DFT results

| Compound | Space group | System | Method | Remark | Calculated Eg [eV] | experiment |
|---|---|---|---|---|---|---|
| In4 N3 P1 | Cm | +0.8% (001) biaxial strain | PBEsol+D3 | - | 0.00 | - |
| YRu2BP | Cmcm | - | AM05 | - | 0.00 | - |
| kesterite copper cadmium germanium selenide | - | - | HSE06 | - | 1.02 | Cu2CdGeSe4 (α, stannite type, I-42m): band gap 1.2 eV |
| Ni1 O4 Sr3 | Pm-3m | - | r2SCAN+rVV10 | not the ground state | 0.63 | - |
| As5 Ga1 Se6 Te3 | P3m1 | - | HSE06+D3(BJ) | - | 0.49 | - |
| Al4 As1 Ga1 Sb4 | Imm2 | P = 4 GPa | PBEsol+D3(BJ) | - | 0.69 | - |
| Pd3Ni5 | P4/mmm | - | WC | - | 0.00 | - |
| Cd1 Pb1 Te2 | Amm2 | - | rev-vdW-DF2 | - | 0.00 | - |
| Ge6 Si5 Zr1 | P3m1 | - | MS2 | - | 0.00 | - |
| Mg2Cu | P-3m1 | on the lattice of Al2Cu | HSE06 | - | 0.00 | unstrained Mg2Cu (Fddd): band gap 0 eV (metallic, no gap) |
| Be1 Ge2 N4 Zn1 | Aem2 | - | DD-r2SCANH | - | 3.87 | - |
| pyrite-type SiN2 | - | +2.4% (001) biaxial strain, out-of-plane dimension fixed | DD-PBE0 | - | 6.55 | - |
| Cu1 F6 Gd1 | R-3m | - | PBEsol+DMFT | 4f levels left out | 4.58 | - |
| NiRh2Ge3 | P-3m1 | - | WC | - | 0.00 | - |
| Zr6Co4AgAu | I4/mmm | -0.5% uniaxial strain along [001] | HSE06 | - | 0.00 | - |
| Cu2CdSnTe4 | P1 | - | EV93 | - | 0.00 | - |
| Ag1 Cu2 Ru1 | P2/m | +3.6% (001) biaxial strain | HSE06 | - | 0.00 | - |
| Ag1 Ir3 Pt2 | Cm | - | r2SCAN | - | 0.00 | - |
| Ag1 Cu1 Ir4 | Amm2 | -2.4% strain applied along the [010] axis | vdW-DF2 | - | 0.00 | - |
| Al1 B2 N1 Sb2 | P3m1 | - | rMS-RPBEl | - | 0.00 | - |
| C7BrF4N | Pna21 | at 3 GPa | HSE06+D3 | - | 4.05 | - |
| A15 V3Au | - | - | AM05 | - | 0.00 | band gap 0 eV (A15, a metal, no gap) |
| Al1 In7 Sb8 | Amm2 | - | LDA | - | 0.00 | - |
| As2 Te1 Zn1 | R3m | -0.5% (0001) biaxial strain | v2-sregTM | - | 0.39 | - |